Computed values

According to PBE, from the Fermi surface, La$_{3}$Ga (No. 63) has a mean plasma frequency of 2.42 eV.

At the DFT (LDA) level, KNa(NO$_{2}$)$_{2}$ (No. 12) (compare: mixture) shows a computed band gap in LDA of 2.24 eV.

According to DFT-r2SCAN, NaCa$_{4}$Pb$_{13}$Sb$_{2}$ (No. 83) has a width of the hyperbolic range of photon energy of 0.00 eV, a chroma C* of 2, a lightness L* of 92, a redness a* of 0.00, a yellowness b* of 2 and a least plasma energy over polarisations of 3.56 eV.

At the DFT-r2SCAN level, Cu$_{3}$S$_{2}$ (No. 224) shows a width of the clear window above the lowest plasmon of 0.00 eV, a width of the hyperbolic range of photon energy of 0.00 eV, a chroma C* of 21, a lightness L* of 47, a redness a* of -14 and a yellowness b* of -16.

At the r2SCAN+rVV10 level, BaF$_{2}$ (No. 164) shows a lowest optical vibration at Γ of 107 cm⁻¹, a highest vibration at Γ, with the longitudinal shift of 372 cm⁻¹ and a least principal static permittivity of 8.53.

According to DFT-r2SCAN, Ti$_{4}$CdInC$_{2}$ (No. 187) has a net moment of 0.0 μB/atom.

According to r2SCAN+rVV10, CsCl-type CaTl (wavelength: 633, thickness: 10) has a chroma C* of 19, a share of sunlight that a flat surface absorbs of 26 %, a transmittance of daylight through a film 10 nm thick of 50 %, a width of the hyperbolic range of photon energy of 0.00 eV and a contrast of the reflectance between polarisations at 633 nm of 0 points.

At the DFT-PBEsol level, LuYAg$_{2}$ (No. 225) shows a logarithmic mean energy of the phonons that couple of 8.8 meV and a product of λ and the phonons' mean square energy of 38 meV².

According to DFT-r2SCAN, BaRe$_{2}$O$_{8}$ (No. 82) has a density of 5.22 g/cm³, an energy above competing phases of 22 meV/atom and a cohesive energy of 5.81 eV/atom. Experiment gives BaRe2O8 (phase not stated) a density of 5.91 g/cm³.

According to r2SCAN, of the electrons alone, at long wavelengths, ScHO (No. 166) has a refractive index of 2.320 and a birefringence of 0.104.

According to DFT-HSE06, GeF2 (P212121) has a computed least direct gap of 5.56 eV.

At the DFT-r2SCAN level, LiAl3 (P63/mmc) shows a density of 2.28 g/cm³, an energy above competing phases of 39 meV/atom, a cohesive energy of 3.15 eV/atom and a states at Fermi level of 0.32 per eV per atom.

At the DD-r2SCANH with spin-orbit coupling level, CaMg$_{2}$AsN (No. 123) shows an excess of the least direct gap over the band gap by DD-r2SCANH of 0.00 eV.

At the the learned potential PET-OMATPES, at its own relaxed structure and not DFT's level, YNi2In3Te2 (P-3m1) shows a volume in a learned potential, at its own relaxed structure of 24.41 Å³ per atom, a formation energy in a learned potential, at its own relaxed structures of -0.462 eV per atom and an energy above rivals in a learned potential, at its own relaxed structures of 251 meV per atom.

According to r2SCAN, Reuss's bound at 300 K, SrCaPb$_{2}$Te$_{4}$ (No. 123) has a Reuss bulk modulus at 300 K by r2SCAN of 37 GPa.

According to DFT-r2SCAN, K3Bi2(AsO4)3 (C2/c) has a density of 5.12 g/cm³, an energy above competing phases of -25 meV/atom and a cohesive energy of 4.16 eV/atom.

According to DFT-r2SCAN, CsSnS$_{3}$ (No. 2) has an electronic permittivity of 4.68.

According to DFT-PBEsol, Nb$_{2}$In$_{7}$C (No. 166) (wavelength: 633, thickness: 10) has a yellowness b* of 0.00, a chroma C* of 0.00, a share of sunlight that a flat surface absorbs of 19 %, a transmittance of daylight through a film 10 nm thick of 12 %, a width of the hyperbolic range of photon energy of 0.00 eV and a contrast of the reflectance between polarisations at 633 nm of 8 points.

According to DFT-r2SCAN, Cs$_{2}$BeTiO$_{4}$ (No. 62) has a density of 4.41 g/cm³, an energy above competing phases of 45 meV/atom and a cohesive energy of 5.31 eV/atom.

According to DFT-PBEsol, KBaAu$_{2}$ (No. 225) has a density of 8.12 g/cm³ and a states at Fermi level of 0.62 per eV per atom.

At the a learned potential, at 300 K with vibrations, on a structure that the potential relaxed and DFT didn't level, W$_{5}$GaSi$_{2}$ (No. 140) shows a volume at 300 K with vibrations by a learned potential of 14.65 Å³ per atom.

At the rev-vdW-DF2 level, tetragonal CsAuCl$_{3}$ perovskite shows a density of 4.88 g/cm³ and an energy above competing phases of -22 meV/atom.

At the PBEsol, Reuss's bound at 300 K level, Dy$_{2}$NiAs$_{2}$ (No. 166) shows a Reuss bulk modulus at 300 K by PBEsol of 100 GPa.

At the r2SCAN+U fit to orders, Monte Carlo level, SrNiO$_{2}$ (No. 227) (transition: Curie) shows a Curie temperature by the fit to orders of 31 K.